[rev-vdW-DF2] MoSeTe (Pm), +0.5% uniaxial strain along [001]: maximum first-shell bond length around selenium = 2.562 Å, avg. transverse strain εT = -0.035 %
[PBE+D3(BJ)] S3SeSn2 (Cm, No. 8), +0.75% biaxial strain in the (100) plane: maximum first-shell bond length around selenium = 2.704 Å, strain along the (100) plane normal = -0.758 %
[PBE+D3(BJ)] Nb2S7SeW2 (Pm, No. 6), -1.2% uniaxial strain along [100]: maximum first-shell bond length around selenium = 2.572 Å, avg. transverse strain εT = 0.201 %
[rev-vdW-DF2] MoSe2Te2W (Pm, No. 6), +2% uniaxial strain along [100]: maximum first-shell bond length around selenium = 2.707 Å, avg. transverse strain εT = -0.644 %
[DFT (r2SCAN)] Ge4SeSn4Te7 (Cm, No. 8), -0.75% biaxial strain in the (100) plane: maximum first-shell bond length around selenium = 3.354 Å, strain along the (100) plane normal = 1.091 %
[DFT-PBEsol] NbSe5Ta (Amm2, No. 38), at 1 GPa: maximum first-shell bond length around selenium = 2.634 Å, relative volume variation = -1.582 %
[PBE+D3(BJ)] SnGeS2Se2 (Pm), +2.4% uniaxial strain along [001]: maximum first-shell bond length around selenium = 2.706 Å, avg. transverse strain εT = -0.754 %
[DFT-PBEsol] Cd2Hg3Se2Te3 (Imm2, No. 44), -1.5% biaxial strain in the (001) plane: maximum first-shell bond length around selenium = 2.686 Å, strain along the (001) plane normal = 2.140 %
[DFT (LDA)] MnSe (Pmc2_1, No. 26), -3% uniaxial strain along [100]: maximum first-shell bond length around selenium = 2.410 Å, avg. transverse strain εT = 1.069 %
[rev-vdW-DF2] Ge4SSe2Te (Pm, No. 6), -0.5% uniaxial strain along [010]: maximum first-shell bond length around selenium = 2.613 Å, avg. transverse strain εT = 0.271 %
[DFT-PBEsol] ZnC2Se2 (Pc), at 8 GPa: maximum first-shell bond length around selenium = 2.041 Å, relative volume variation = -9.472 %
[rev-vdW-DF2] Ge4SSe3 (Pm, No. 6), +1% uniaxial strain along [001]: maximum first-shell bond length around selenium = 2.603 Å, avg. transverse strain εT = -0.123 %
[DFT-PBEsol] Pb6SSe3Te2 (Pm, No. 6), -3% uniaxial strain along [001]: maximum first-shell bond length around selenium = 3.092 Å, avg. transverse strain εT = 1.076 %
[DFT (r2SCAN)] Cd5S4Se (Cm, No. 8), +1% biaxial strain in the (010) plane: maximum first-shell bond length around selenium = 2.661 Å, strain along the (010) plane normal = -1.009 %
[DFT-PBEsol] AuRbSe (Cmcm, No. 63), +1.6% biaxial strain in the (100) plane: maximum first-shell bond length around selenium = 2.425 Å, strain along the (100) plane normal = -0.101 %
[DFT (r2SCAN)] In6Se7 (P2_1/m, No. 11), -0.8% uniaxial strain along [010]: maximum first-shell bond length around selenium = 3.158 Å, avg. transverse strain εT = 0.258 %
[DFT-PBE] Ag8Se6Sn (Pmn2_1, No. 31), +1.5% biaxial strain in the (001) plane: maximum first-shell bond length around selenium = 2.932 Å, strain along the (001) plane normal = -2.116 %
[DFT-PBEsol] HfSe8Sn3 (Cmmm, No. 65), at 2 GPa: maximum first-shell bond length around selenium = 3.082 Å, relative volume variation = -3.053 %
[PBE+D3(BJ)] Mo4Se7Te (Pm), +4.5% biaxial strain in the (001) plane: maximum first-shell bond length around selenium = 2.568 Å, strain along the (001) plane normal = -1.810 %
[DFT-PBE] CoFeK2Se4 (C2, No. 5), -1.2% biaxial strain in the (001) plane: maximum first-shell bond length around selenium = 2.332 Å, strain along the (001) plane normal = 0.441 %
[DFT-PBE] FeSeTe (Pmn2_1, No. 31), +2% biaxial strain in the (001) plane: maximum first-shell bond length around selenium = 2.801 Å, strain along the (001) plane normal = -0.627 %
[DFT-PBE] Cd2SSe (Pmn2_1, No. 31): maximum first-shell bond length around selenium = 2.683 Å
[DFT-PBEsol] Ag3KSe2 (C2/m, No. 12), +0.8% biaxial strain in the (010) plane: maximum first-shell bond length around selenium = 2.729 Å, strain along the (010) plane normal = -0.563 %
[rev-vdW-DF2] PtPdSe4 (P21/c), +1% uniaxial strain along [010]: maximum first-shell bond length around selenium = 2.477 Å